Computed values

[r2SCAN] MgAl₃SiAs₅ in #20, temperature: 300: r2SCAN Boltzmann-transport lattice thermal conductivity κl along the best-conducting direction at room temperature = 35.81 W m⁻¹ K⁻¹, isotropic average of the lattice thermal conductivity tensor at room temperature without isotopic disorder (phonon Boltzmann equation, r2SCAN meta-GGA) = 32.54 W m⁻¹ K⁻¹, 4ph scattering rate Γ_4ph normalised by the total rate for heat-carrying modes at room temperature (BTE with r2SCAN force constants) = 11.1 %, cutoff MFP giving half of the total lattice thermal conductivity at room temperature by the BTE with the r2SCAN meta-GGA = 323.4 nm, BTE-calculated LTC along the a axis at room temperature using r2SCAN = 25.62 W m⁻¹ K⁻¹, lattice thermal cond. κ_latt ∥ b (T = 300 K, r2SCAN, Boltzmann eq.) = 35.64 W m⁻¹ K⁻¹